Calculated properties

Pt2VO6 in P42/mnm, #136 by r2SCAN+U => volumetric mass density 9.43 g/cc, E_hull (compound itself excluded from the hull) -16 meV atom⁻¹
Ba2CeThAs4 in Imma, #74, temperature: 600, bands: hse06, carriers: holes, doping: 19 by AMSET without the carriers' screening of phonons (r2SCAN's bands fitted to HSE06's, with spin-orbit coupling) => thermoelectric power from AMSET for 10¹⁹ holes/cm³ at 600 K 410 uV/K, (S²σ)_max for hole doping (AMSET, T = 600 K) 19.4 μW/(cm K²), p-type PF_max (AMSET, best axis, 600 K) 24.7 μW/(cm K²), p-type power factor anisotropy at 600 K (AMSET, best-axis peak over worst-axis value at the same doping) 1.6, p-type zT_max at 600 K for an assumed κ_lat 0.63
Cs4ZnSnBi2Te2 in C2, #5 by HSE06 => volume 47.5 Å³ per atom
CaRhAl4 in Pmma, #51, spin-orbit: if heavy by r²SCAN => ρ(300 K) for 8 nm × 8 nm wire (r2SCAN, SOC-corrected where applicable) 24.9 μΩ cm
NaTaO3 in R3c, #161, (02-21) face by r²SCAN => surface energy per unit area 1.27 J/m2
Mg8Cu2AgIn3 in P4/mmm, #123 by r²SCAN => volumetric mass density 4.65 g/cc, E_hull (compound itself excluded from the hull) 29 meV atom⁻¹, energy of cohesion 2.36 eV/atom, Fermi-level density of states 0.33 per eV per atom
K2CuVSe2S2 in C2, temperature: 300 by r²SCAN => c-axis κ_lat at 300 K from first-principles Boltzmann transport (r²SCAN) 0.92 W m-1 K-1
V3B7O13I in F-43c, #219 by r2SCAN+U => rigidity modulus 101 GPa, modulus of elasticity in tension 251 GPa
YTaRu3OsSn2 in R3m, #160 by r²SCAN => enthalpy of formation -0.40 eV/atom
Al3SiS6 in P-6, #174, (11-21) face by r²SCAN (remark: perhaps lowered by a distortion) => surface energy per unit area 0.46 J/m2
ordered Hf0.5Ti0.5O2 in I41/amd, #141 by G0W0 with spin-orbit coupling => computed Eg 5.88 eV [observed: Hf0.5Ti0.5O2 (orthorhombic, Pbcn): optical gap = 3.42 eV (film, annealed, indirect allowed transition, XPS Hf:Ti 0.38:0.62, optical absorption)]
MoBS3 in P-3m1, #164 by r2SCAN+rVV10 => incompressibility 58 GPa
ordered Mg0.5Hg0.5Sb2 in F222, #22 by r2SCAN+rVV10 => volume 31.3 Å³ per atom
Y3Se2S in Immm, #71, (150) face by r²SCAN => work function φ 2.49 eV
Zr5Al2B8 in P-6m2, #187 by r²SCAN => volume 12.4 Å³ per atom
Ta2CN in P-6m2, #187 by r²SCAN => volume 11.1 Å³ per atom
Na2PbNiO4 in C2/c, temperature: 300 by r2SCAN+U (remark: without scattering by spins) => phonon thermal conductivity κph in the direction where it is highest, from the Boltzmann equation with r2SCAN+U at 300 K 4.08 W m-1 K-1, κl,avg (300 K, isotopically pure, BTE, r²SCAN+U) 3.81 W m-1 K-1, κL along a at 300 K (BTE, r2SCAN+U) 3.69 W m-1 K-1, b-axis lattice thermal conductivity κl at T = 300 K from Boltzmann transport theory at the r²SCAN+U level 4.08 W m-1 K-1, lattice thermal conductivity along the c axis at 300 K (BTE, r2SCAN+U) 3.68 W m-1 K-1
Zr3N2 in Immm, #71 by r²SCAN => incompressibility 193 GPa
Sr2OCl2 in Ibam, #72, (010) face by r²SCAN => ionization energy 5.06 eV
Hf3Al3C5 in P63/mmc, #194 by r²SCAN => rigidity modulus 174 GPa, modulus of elasticity in tension 411 GPa
Cs6Rb2Pd in Fm-3m, #225 by r2SCAN+rVV10, from the Fermi surface => mean plasma energy ħω_p 1.69 eV
Zn3In20SnO32 in P-43m, #215 by r2SCAN+rVV10, from the optical spectrum => intraband plasma energy ħω_p 1.90 eV
MgAl2Se4 in I-4 by HSE06 => computed Eg^dir 3.78 eV
Sc4SiTe3 in P2/c, #13, (10-1) face by r²SCAN => work function φ 3.53 eV